First-principles data

Calculations on Mg4GaBi2 (P1) with DFT (r2SCAN) yield a shear modulus of elasticity of 13.2 GPa, an E of 35.1 GPa, a Poisson coefficient of 0.33, a mass per unit volume of 5.63 g/cc, an incompressibility K of 32.2 GPa and an A^U of 1.3.